DFT results

AgBS2 in I-42d, #122 | DFT-PBEsol | elastic modulus C33: 116.1 GPa | elastic modulus C44: 11.17 GPa | highest Gamma-point phonon wavenumber of the calculated cell: 648.2 1/cm | ν_H: 0.404 | longitudinal wave speed c_L in a polycrystal: 5.258 km s⁻¹ | polycrystalline shear wave velocity: 2.107 km s⁻¹
rock-salt YN in Fm-3m, #225, C-for-N substitution, 1 out of 16 | SCAN+rVV10 (remark: doubtful: the moment doesn't fit the electron count, so bands are partly filled on this k-mesh) | calculated occupied-unoccupied gap: 0.000 eV
CaSiN2 in I-42d, #122 | DFT-r2SCAN | calculated E_g (direct): 4.685 eV [measured: CaSiN2 (orthorhombic, Pbca): optical gap = 4.16 eV (powder, diffuse reflection spectrum)]
InGa4P3NSb in Cm | PET-OMat-S (machine-learned potential) | V/N: 21.3 A^3/atom
intermetallic Ni2AgSn(100) slab in Ama2, #40, thickness t = 4.4 Å | r2SCAN+SOC | calculated band-gap energy: 0.00 eV
potassium arsenide KAs in P212121, #19 | HISS | calculated E_g (direct): 1.537 eV
Hf2TiSiO8 in I-4m2, #119, In-for-Si substitution, 1 out of 4 | r2SCAN+D3(BJ)-ATM | ΔE_sub: 7.95 eV
intermetallic ZrPtIn5 in P4/mmm, #123, Fe-for-Pt substitution, 1 out of 4 | DFT-HSE06 | average DOS within approximately ±0.4 eV of the Fermi level: 0.372 states/eV per atom | spin polarization near E_F: -1.16 % | largest local magnetic moment (spin contribution): 2.727 μ_B
silver germanide Ag25Ge2 in R-3m, #166, large pair separation | DFT-HSE06 (remark: doubtful: it includes the strain energy of another functional's geometry) | pairwise interaction energy ΔE_int (positive = repulsive): 0.074 eV
BaTiBi3 in P63/mmc, (10-10) surface, 13.0 Å film | DFT-r2SCAN | ⟨d_NN⟩: 3.017 Å | film thickness measured between the outermost atomic centers: 11.22 Å | minimum atomic pair distance r_min: 2.849 Å
cubic ZnO2(001) slab, thickness t = 7.3 Å | DFT-PBEsol | electron affinity χ: 3.42 eV
strontium iron nickel oxide Sr2FeNiO6 in Fm-3m, #225, neutral Ni-on-Fe antisite defect, calculated in a cell of 40 atoms | DFT-PBEsol | average DOS within approximately ±0.4 eV of the Fermi level: 0.715 states/eV per atom | largest local magnetic moment (spin contribution): 2.455 μ_B